First-principles data

Crystal  Space group  System  Method  Remark  Result
KGaO2  Pna21  -  r²SCAN  -  net magnetic moment μ 0.0 μB/atom
Ga3Ti4  P6/mmm  -  derived from the RPA on formation and cohesion (on PBEsol's orbitals)  -  E_form(RPA) of the compound, normalized to one Ga atom -1.08 eV
BrCl3O4Si3  C2  -  r²SCAN  -  electronic dielectric permittivity ε_el (r2SCAN meta-GGA) 2.11
ZrTiAs  P-62m  -  GGA-PBEsol  -  crystal density 6.90 g/cc; total DOS at the Fermi energy 0.73 per eV per atom
Co3Na2S4  Cm  -  r²SCAN  -  crystal density 3.37 g/cc; decomposition energy ΔE_d (compound minus competing phases) 71 meV atom⁻¹; atomization energy per atom 3.83 eV atom⁻¹
K2Mn3O17V8  P1  -  r2SCAN+U  the magnetic order is undecided  net magnetic moment μ 0.0 μB/atom
EuCoO3  Pm-3m  -  GGA-PBE  -  net magnetic moment μ 0.9 μB/atom
FeNiSb4  P2/m  -  r²SCAN  -  enthalpy of formation -0.1 eV atom⁻¹
Fe2Sb2TiZr  P-4m2  double counting: fixed, kelvin: 600  PBEsol+DMFT at 600 K with a fixed double counting  -  magnetic-ion contribution to the states at the poorer edge of the DMFT gap (0 if there is no gap or a wide band sets it) 0.0 %
KMgO6(O2)  I-4c2  -  r²SCAN  -  net magnetic moment μ 0.1 μB/atom
BeCo4Mn2Zn  P4/mmm  -  r²SCAN  -  net magnetic moment μ 1.3 μB/atom
Ac2Ni2O5  Pmmm  -  r2SCAN+U  -  enthalpy of formation -2.5 eV atom⁻¹